Computed values

gaseous ReOF2, name: difluorooxorhenium by r²SCAN-D4//ωB97X-D3(BJ) (remark: not checked against measurements) → IE_v 9.52 eV, vertical electron affinity EA_v 1.20 eV
amorphous carbon-doped silicon oxide (SiCOH) with a methyl/Si molar ratio of unity (represented by Si$_{22}$C$_{22}$O$_{33}$H$_{66}$), reaction Si-CH3 + H2O → Si-OH + CH4 of one molecule with one Si-CH3 bond, single typical site: bond length 1.84 Å, Si under attack with 3 O and 1 C neighbors, departing C with 3 H and 1 Si neighbors and angles to the bond of 111°, 111° and 111° by PBE0-D3(BJ) on r²SCAN+rVV10 geometries (remark: barely checked against measurements; the glass is a bond-switching model; probably about 0.2 eV too low, to judge by coupled cluster on molecules) → transition-state energy relative to the gas-phase molecule and pristine glass 1.93 eV, E$_{act}$ with respect to the molecule's most favorable state next to the bond 2.44 eV
aqueous cleavage of the Si-C bond of SiF-CH2 at a corner of the cage Si4(CH2)6, whose other corners bear H (a cluster model of SiC) by HF, associative pathway, 3 additional explicit waters, etchant concentration 1 mol/L by PBE0-D3(BJ)/SMD//B3LYP-D4 (remark: this method missed its lab check; in ωB97M-V/SMD it lies below a neighboring minimum, so is no barrier from that side; a structure keeps a stray imaginary mode) → Gibbs free energy of the first transition state (Si-F bond formation and 2 H transfers) relative to the separated reactants at 25 °C 133.7 kJ mol⁻¹
hafnium dioxide (HfO$_2$) (space group Pca2$_1$), substitutional Zr on the Hf site by DD-RSH-CAM (remark: less sure for a partly filled d or f shell; the carriers may be the host's own; a charge may not be stable) → E(0/4-) - E$_{VBM}$ 6.30 eV, E$_{CBM}$ - E(0/4-) 0.80 eV
Cl adsorbed on clean Ag(100), coverage 18.1 nm⁻², reaction 1/2 Cl2(g) → Cl(surface), simulation cell with a 1.33 nm² cross-section parallel to the surface by rev-vdW-DF2//r²SCAN+rVV10 (remark: r2SCAN+rVV10 missed its lab check; a rebuilt layer, which a real surface needn't reach) → average reaction energy from zero to this coverage -1.24 eV, average reaction energy from 12.0 per nm² to this coverage -1.03 eV
TiO$_2$ (anatase, 8 f.u.) with Ca on 1 of the Ti sites and 2 H in interstitial positions, space group P1, lowest-energy configuration sampled, fully relaxed at zero pressure, a ≤ b in the parent anatase frame, single domain, strain held fixed, 0 K by r²SCAN+rVV10 with PBEsol's Born charges and ε∞ (remark: this method missed its lab check; the cell is polar, so this may be a frozen ferroelectric's response) → Tr(ε$_{static}$)/3 33.4, static dielectric constant ε$_0$ in the a direction 35.5, static ε$_r$ along b 42.5, static ε$_r$ along c 22.2
α-Al2O3 (space group R-3c), interstitial O, charge -1, spin 1/2, about C2 symmetry, nucleus: O with 4 Al at 1.82 to 1.99 Å, 2.16 Å from the atom with the most spin, mean of 2 alike by PBEsol on HSE06 geometries (remark: this charge is never the stable one) → ¹⁷O isotropic hyperfine coupling constant -28.5 MHz, axial component of the ¹⁷O hyperfine tensor, (A∥ − A$_{iso}$)/2 -8.33 MHz, C$_Q$(¹⁷O) 1.86 MHz, ∫(ρ↑ − ρ↓) dV over the atom's Voronoi cell 0.048 electrons
Si DB backed by three N atoms near the GaN(1$\bar{1}$00)/Si$_3$N$_4$ interface, 5.0 Å into the amorphous Si3N4 from interface 2, total charge 0, reaction: Si• + H2 → Si-H + H by r²SCAN + harmonic transition-state theory (remark: one path at one site in one model; the released atom ends up bonded, not free; an end point may not be fully relaxed; the bonds that change differ from those named; more than one step, with one saddle converged; only H's modes are counted; no tunnelling; not checked against measurements) → factor by which the forward reaction is faster with hydrogen than with deuterium at 125 °C 5.1, factor by which the forward reaction is faster with hydrogen than with deuterium at 400 °C 2.9
amorphous oxide with a metal composition of In:Ga:Zn = 2:2:1, O atom (bonded to 2 In and 1 Ga; 3.05 Å from the defect) at interstitial H (charge -1; as a hydroxyl; nearest metals Ga at 2.3 Å, In at 2.4 Å, In at 2.4 Å, Zn at 2.5 Å and Ga at 2.5 Å) by HSE06 on r²SCAN geometries (remark: such values missed their lab check; a learned potential made the glass; it may ionize in a larger cell; metals trap two of the electrons, and in HSE06 such forms are almost never as stable as charge +1) → oxygen-17 quadrupolar coupling C_Q 3.61 MHz
clean W(110), reaction HfCl4 → HfCl3* + Cl* at a full inhibitor layer of benzaldehyde (bound by benzaldehyde → C7H5O* + ½ H2; 2.0 per nm²), less one molecule per cell,, surface cell area 1.48 nm², p = 10 Pa by transition-state theory on optB88-vdW//r²SCAN+rVV10 (remark: not checked against measurements; the product can fall back, so it assumes a further step that takes 1 s; with estimated vibrations) → log10 of net reaction events per site per second at 150 °C, disregarding competing reactions -0.6, log10 of net reaction events per site per second at 250 °C, disregarding competing reactions -0.4, log10 of net reaction events per site per second at 350 °C, disregarding competing reactions -0.2
a free-standing (101) film of 8 cation layers cut from polar orthorhombic (Pca21) Hf0.5Zr0.5O2, polar axis c, Hf and Zr in alternate planes, in-plane lattice relaxed, with areas as cut, with 1 × (OH⁻ added on the positive face and H⁺ added on the negative face) per 37 Å² cell by r²SCAN+rVV10 (remark: not checked against measurements) → average Bader charge per cation in cation layer 7 from the P+ surface 2.66 e, average Bader charge per cation in cation layer 8 from the P+ surface 2.61 e
InGaZnO$_4$ in the amorphous state, O atom (bonded to 2 Ga and 1 Zn; 2.87 Å from the defect) at an O vacancy holding one H (charge -1; as H on metal; the missing O was bonded to 1 In, 1 Ga and 2 Zn; nearest metals Ga at 2.0 Å, In at 2.1 Å, Zn at 2.3 Å, Zn at 2.4 Å and In at 3.6 Å) by HSE06 on r²SCAN geometries (remark: such values missed their lab check; a learned potential made the glass; it may ionize in a larger cell; metals trap two of the electrons, and in HSE06 such forms are almost never as stable as charge +1; the sign means little, as η is near 1) → oxygen-17 quadrupolar coupling C_Q -3.99 MHz